Calculated properties

* monoclinic HfO2 (space group P21/c), interstitial Cu, charge -1: r2SCAN (remark: such values missed their lab check, which had only other elements; the frozen core may make Hf's shifts 10 to 20% too large) Hf 4f EB(defective) − EB(pristine) in the initial-state picture for an atom 4.4 Å from the defect centre -0.47 eV, Hf 4f EB(defective) − EB(pristine) in the initial-state picture for an atom 4.8 Å from the defect centre -0.47 eV
* hafnium orthosilicate (space group I4₁/amd), P dopant on a Si site (PSi), q = +1: r2SCAN (remark: such values missed their lab check, which had only other elements; the frozen core may make Hf's shifts 10 to 20% too large) Hf 4f binding-energy shift from the defect-free crystal in the initial-state approximation (average of 2 atoms 3.0 Å from the defect center) 0.46 eV, Hf 4f binding-energy shift from the defect-free crystal in the initial-state approximation (average of 2 atoms 3.7 Å from the defect center) 0.41 eV
* ordered Hf₀.₅Zr₀.₅O₂ (space group Pc), Y dopant on a Zr site (YZr), ferroelectric orthorhombic phase with alternating (001) planes of Hf and Zr, q = -1: r2SCAN (remark: such values missed their lab check, which had only other elements; the frozen core may make Hf's shifts 10 to 20% too large) Hf 4f EB(defective) − EB(pristine) in the initial-state picture for an atom 3.4 Å from the defect centre -0.22 eV, Hf 4f binding-energy shift from the defect-free crystal in the initial-state approximation (average of 3 atoms 3.5 Å from the defect center) -0.17 eV, Hf 4f EB(defective) − EB(pristine) in the initial-state picture for an atom 3.7 Å from the defect centre -0.24 eV